DFT results

tetragonal ordered In₀.₂Ga₀.₈As(100) in I4̄m2, thickness t = 6.1 Å
functional: r²SCAN+rVV10
E_surf: 0.85 J/m²